According to r2SCAN, tetragonal MnFe₃Al₄ (space group No. 123) (no spin) has a density of 5.91 g/cm³, a cohesive energy of 3.96 eV/atom and a states at Fermi level of 1.433 per eV per atom.

At the r2SCAN level, orthorhombic GdNiSi₂ (space group No. 63) shows a formation energy of -0.85 eV per atom.

According to r²SCAN+rVV10, monoclinic CsAuSnS₃ (space group No. 12) has a net magnetic moment of 0.00 μB per atom.

According to HSE06, orthorhombic ScVO₃ (space group No. 73) (remark: the magnetic order is undecided) has a largest atomic moment of 1.55 μB, a magnetisation of 0.42 T and a lead of parallel spins over the best other order of -1 meV per magnetic atom.

At the r2SCAN level, cubic AlCr₄S₈ (space group No. 216) shows a volume of 18.5 Å³ per atom.

At the r2SCAN level, the (112) surface of TiIr (space group P4/mmm) shows a surface energy of 2.12 J/m².

At the r²SCAN+rVV10 level, zinc-blende GaSb (space group F-43m) shows a binding energy of a hydrogen-like donor of 1.5 meV, an orbital radius of a hydrogen-like donor of 294.3 Å and a static permittivity that screens a point charge of 16.3.

According to r2SCAN, orthorhombic Na₂ZnBr₄ (space group No. 62) (element: Br) has a mean screening shift of Br 3d5/2 of 0.94 eV.

According to r2SCAN, monoclinic La₂O₂(O₂) (space group No. 12) has a shear modulus of 53 GPa and a Young's modulus of 141 GPa.

According to PET-MAD, on structures that it relaxed and DFT didn't, the (11-20) surface of Mn2Co4GaGe (space group R-3m) (remark: on (11−20), next to Co, Ga and Mn) has an energy of N2's fragments side by side by a learned potential, which relaxed the structures of -1.54 eV.

According to r2SCAN, orthorhombic Zr₄BN₂ (space group No. 63) has a net magnetic moment of 0.00 μB per atom.

At the r2SCAN level, K2Cu2ZrTe4 (space group Fmm2) shows an electronic permittivity by r2SCAN of 8.78.

According to r2SCAN, tetragonal TaFe₂B₂ (space group No. 139) has a density of 10.46 g/cm³, an energy above competing phases of 55 meV/atom, a cohesive energy of 6.38 eV/atom and a states at Fermi level of 0.44 per eV per atom.

At the r²SCAN+U level, tetragonal PbV₄O₉ (space group No. 85) shows a volume of 13.2 Å³ per atom.

According to RPBE, CsCl-type LiMg (remark: −0.38 eV on another face) has an adsorption energy of CO by RPBE of -0.69 eV.

At the r²SCAN+rVV10, against HSE06's band edges level, Bi at the Te position in trigonal ordered Mg₀.₂Zn₀.₈Te (space group No. 156) shows a defect's acceptor level, above the valence-band top of 0.79 eV, a defect's deepest level, from the nearer band edge of 0.79 eV, a peak of the defect's emission of 1.14 eV and a defect's classical barrier to capture of 0.89 eV.

At the r2SCAN level, rhombohedral Ba₂Ni₂Rh (0001) (space group No. 166) (no spin) shows a surface energy of 0.27 J/m².

At the r2SCAN level, monoclinic CaAl₄O₇ (1 0 0) (space group No. 15) shows a surface energy of 0.93 J/m².

At the the study of adsorption in HSE06 (starting from r²SCAN's structures) level, the (102) surface of CaPd4P3 (space group P4/mmm) shows an adsorption energy of OH by HSE06 of -0.28 eV, an adsorption energy of O by HSE06 of -1.13 eV and an adsorption energy of O less that of OH by HSE06 of -0.85 eV.

According to r²SCAN, against HSE06's band edges, interstitial F in ScAl3N4 (space group Cm) has a defect's donor level, below the conduction-band bottom of 3.58 eV, a defect's acceptor level, above the valence-band top of 1.59 eV and a defect's deepest level, from the nearer band edge of 1.59 eV.

According to r²SCAN0, monoclinic Ag₈Bi₇GaF₃₂ (space group No. 12) has a volume of 15.0 Å³ per atom.

According to r2SCAN, FeNiCuGe2 (space group Pmma) has a bulk modulus of 139 GPa.

At the r2SCAN level, tetragonal Mo₃B₂ (space group No. 127) shows a formation energy of -0.40 eV per atom.

At the r²SCAN+rVV10 level, monoclinic Ba₂Lu(BO₃)₂Cl (space group No. 11) shows a formation energy of -3.24 eV per atom.

At the r2SCAN level, rhombohedral NbVC₂ (10-14) (space group No. 166) shows a work function of 3.94 eV.

According to r2SCAN, cubic Mg₃NiO₄ (space group No. 221) has a net magnetic moment of 0.00 μB per atom.

According to rev-vdW-DF2, monoclinic NbSe₅ (1 0 0) (space group No. 12) has a surface energy of 0.28 J/m².

At the r2SCAN level, rhombohedral ordered Ba₀.₅Sr₀.₅O (space group No. 166) shows a density of 5.57 g/cm³, an energy above competing phases of 23 meV/atom and a cohesive energy of 5.22 eV/atom.

At the r²SCAN+rVV10 level, rhombohedral ordered PbTe₀.₅S₀.₅ (space group No. 166) shows a bulk modulus of 52 GPa.

At the r²SCAN+rVV10 level, layered LiCrO₂ (0001) (remark: about 2.1 eV more on a face of like energy) shows a semilocal electron affinity of -0.68 eV and a semilocal ionisation energy of 2.28 eV.

According to rev-vdW-DF2, trigonal BiGeTe₃ (space group No. 162) has a formation energy of -0.14 eV per atom.

At the r2SCAN level, the neutral N vacancy in orthorhombic ScZr₂N₃ (space group No. 71) (N-rich) shows a formation energy of 4.01 eV.